With optB88-vdW//rev-vdW-DF2, we obtain for Langmuir–Hinshelwood reaction of Mo(acac)* with H* to Mo* + Hacac* on the Mo(111) facet (Hacac: acetylacetone (enol), acac: acetylacetonate) (remark: the same calculation in rev-vdW-DF2 missed its lab check; the saddle is only one stage's, and another may be higher; DFT didn't follow the whole path) a ΔE‡ from the separately adsorbed reactants of 2.20 eV.

Calculations on ZnO, layered hexagonal, buckling suppressed by constraint, Cd dopant on 8.33% of cation sites (clamped to the wurtzite phase's (0001) plane at -3% biaxial strain, one quasi-random Zn44Cd4O48 cell) with r2SCAN+rVV10 yield a mean Bader charge on Zn atoms of 1.26 e, a mean Bader charge on Cd atoms of 1.25 e and a mean Bader charge on O atoms of -1.26 e.